First-principles data

At the r²SCAN+D3(BJ) level, ordered InI0.5Br0.5 (C2/m) (remark: doubtful: it relaxed to a cell whose proportions differ from the given one's by over 8%) shows a heat of formation of -0.7 eV per atom. At the MACE-MPA-0 (machine-learned potential) level, ordered Hg0.2Zn0.8Se0.2Te0.8 (Cm) shows a heat of formation of -0.5 eV per atom. According to mBEEF, MgSiB4 (P6/mmm) has a heat of formation of 0.2 eV per atom. At the r²SCAN level, ScNi2TaO6 (R3) shows a heat of formation of -2.5 eV per atom. According to rMS-RPBEl, Ag2HgSiSe3Te (Cm) (remark: doubtful: it includes the strain energy of another functional's geometry) has a heat of formation of -0.2 eV per atom. According to SevenNet-l3i5 (machine-learned potential), Y4PtTe3 (Cmmm) has a heat of formation of -1.3 eV per atom. At the LDA level, As3SeS2Cl3 (P1) (P1-type order, 33% pairs of dissimilar atoms) (remark: doubtful: it includes the strain energy of another functional's geometry) shows a heat of formation of -0.5 eV per atom. At the LDA level, InB2N3 (P63/m) (remark: doubtful: it includes the strain energy of another functional's geometry) shows a heat of formation of -0.8 eV per atom. According to r²SCAN, pyrochlore Bi2Sn2O7 (Fd-3m) has a heat of formation of -1.6 eV per atom. At the PBEsol level, Cr5Mo4Fe (P4/mmm) shows a heat of formation of 0.1 eV per atom. According to PBEsol, Ca8BiSbTe4Br2 (C222) has a heat of formation of -1.5 eV per atom. At the PET-OMat-S (machine-learned potential) level, ordered Sn0.1875Si0.8125 (R3m) shows a heat of formation of 0.1 eV per atom. According to PET-OMAD-S (machine-learned potential), ordered PbZn0.5Hg0.5Te2 (P2/m) has a heat of formation of -0.2 eV per atom. According to PET-OMat-S (machine-learned potential), HfV2N (P4/nmm) has a heat of formation of -0.9 eV per atom. According to optB88-vdW, InSb3STe5 (Cm) has a heat of formation of -0.2 eV per atom. At the PBEsol level, CePdIn2 (Cmcm) shows a heat of formation of -0.6 eV per atom.